crystal  space group  functional  largest sphere-integrated Ni moment magnitude [μ_B]  largest sphere-integrated O moment magnitude [μ_B]
Ni6OF11  Cm  HSE  1.80  0.81